Simulation summary

TlHBr2 (I4/mcm) by SG4 => enthalpy of formation -0.59 eV atom⁻¹
C16H24Br4CuN2 (#5) by N12 (remark: doubtful: it includes the strain energy of another functional's geometry) => enthalpy of formation -0.21 eV atom⁻¹
Li2PbGeS3Se (#36), ordering with Cm symmetry, 39% of pairs unlike by DFT-r2SCAN => cell volume per atom 21.7 Å³ per atom
Zr3PtPdNiCd3 (#189) by TM (remark: doubtful: it includes the strain energy of another functional's geometry) => enthalpy of formation -0.44 eV atom⁻¹